Computed values

PBEsol gives SiGe3S4Se4 (space group P1) (remark: doubtful: it includes the strain energy of another functional's geometry) a formation energy referenced to the Pc phases of GeSSe and SiSSe of -10.37 meV per atom.